Compound & Space group & System & Method & Result \\
\hline
baddeleyite (ZrO$_{2}$) & - & Ru$_{Zr}$ defect, charge -1, spin 1/2, about C1 symmetry, nucleus: O with 3 Zr at 2.09 to 2.15 Å, 2.72 Å from the atom with the most spin & PBEsol on HSE06 geometries & ¹⁷O A$_{iso}$ -23.0 MHz; ¹⁷O anisotropic hfi parameter (A∥ − a)/2 -7.07 MHz; nuclear quadrupole coupling constant of ¹⁷O 1.01 MHz; spin density integrated over the atom's Voronoi cell 0.051 electrons \\
monoclinic HfO$_{2}$ & P2$_{1}$/c, no. 14 & (C$_{O}$ + La$_{Hf}$) complex, charge +2, spin 1/2, on the O site with 3 Hf at a mean 2.08 Å, about C1 symmetry, nucleus: O with 4 Hf at 2.10 to 2.23 Å, 2.65 Å from the atom with the most spin & DD-PBE0 on HSE06 geometries & ¹⁷O A$_{iso}$ -10.7 MHz; ¹⁷O anisotropic hfi parameter (A∥ − a)/2 -2.94 MHz; nuclear quadrupole coupling constant of ¹⁷O -1.00 MHz; spin density integrated over the atom's Voronoi cell 0.022 electrons \\
sapphire (Al$_{2}$O$_{3}$) & - & (La$_{Al}$ + O$_{i}$) complex, charge +1, spin 1/2, about C1 symmetry, nucleus: O with 1 O at 1.32 Å, 1 Al at 1.78 Å and 1 La at 2.56 Å, part of the defect and with the most spin & hybrid DFT (HSE06) & ¹⁷O A$_{iso}$ -39.6 MHz; ¹⁷O anisotropic hfi parameter (A∥ − a)/2 -92.3 MHz; nuclear quadrupole coupling constant of ¹⁷O 15.0 MHz; η 0.83; spin density integrated over the atom's Voronoi cell 0.500 electrons; s contribution to the site's PAW-sphere spin magnetisation 0.008 electrons \\